Simulation summary

| Compound | Space group | Case | Theory | Remark | Result | observed |
|---|---|---|---|---|---|---|
| Ge3N4 | I-43d | neutral Ge vacancy, 28-atom cell, N-rich | DFT-PBE | doubtful | defect formation energy 7.7 eV | - |
| (110)-oriented rock salt lead(II) telluride surface | Fm-3m, no. 225 | film 9.1 angstroms in thickness | revPBE | - | ionization potential 4.7 eV | PbTe (Fm-3m): ionisation energy = 4.9 eV (photoemission threshold) |
| ScBiSb2Se3Te3 | Pm, no. 6 | - | SevenNet-0 (machine-learned potential) | - | V/N 32 Å^3/atom | - |
| (010)-oriented ordered NiGe0.5Si0.5 surface | Pmc2_1, no. 26 | film 11.3 angstroms in thickness | r2SCAN+rVV10 | - | D(E) averaged from about 0.2 eV below to about 0.2 eV above EF 0.463 states/eV per atom | - |
| In2NAs | R3m | - | DFT-r2SCAN | - | D(E) averaged from about 0.2 eV below to about 0.2 eV above EF 0.165 states/eV per atom; avg. Fermi velocity vF 3.892 10⁵ m/s | - |
| BiSbSe2Te | R3m, no. 160 | nanosheet, 1L | PBE+D3(BJ) | - | ionization potential 5.6 eV | - |
| (110)-oriented ordered Zr0.5Ti0.5N surface | P4/mmm, no. 123 | film 8.9 angstroms in thickness | DFT-PBEsol | - | vacuum work function 2.2 eV | - |
| (100)-oriented ordered HgS0.8Se0.2 surface | I-4m2, no. 119 | film 8.4 angstroms in thickness | WC | - | ionization potential 5.5 eV | - |
| TiO2 | Pnma | (010) surface, 7.5 Å film | DFT-HSE06 | - | calculated electronic band gap 5.0 eV | bulk TiO2 (phase not stated): band gap = 3.2 eV (pure) |
| ordered Si0.5Ge0.5 | Pm, no. 6 | - | GFN1-xTB (tight binding) | - | calculated electronic band gap 0.2 eV | Si0.5Ge0.5 (alloy, amorphous): optical gap = 1.45 eV (film, hydrogenated a-Si,Ge:H, about 50 at.% Ge, glow discharge, Tauc plot) |
| HfGeSi4N8 | I-4, no. 82 | neutral native germanium interstitial (Ge(i)), 28-site supercell, all Δμ = 0 relative to the elemental phases | SevenNet-0 (machine-learned potential) | - | defect formation energy 4.7 eV | - |
| AgCuSnSe3 | Cm | (010) surface, 4.1 Å film | DFT-PBE | - | conduction band minimum below the vacuum level 4.5 eV | - |
| HfTlAlBi2 | P-4m2, no. 115 | - | AM05 | - | D(E) averaged from about 0.4 eV below to about 0.4 eV above EF 0.639 states/eV per atom | - |
| (11-20)-oriented alpha-elemental bismuth surface | - | film 4.6 angstroms in thickness | DFT-r2SCAN | - | vacuum work function 4.1 eV | Bi (R-3m): work function = 4.22 eV (relatively uncertain value, photoemission) |
| Ga2AlSb3 | Imm2 | (100) surface, 6.5 Å film | PBEsol+D3(BJ) | - | vacuum work function 4.7 eV | - |
| (010)-oriented cotunnite-type barium dichloride surface | - | film 4.7 angstroms in thickness | DFT-PBEsol | - | ionization potential 7.8 eV | - |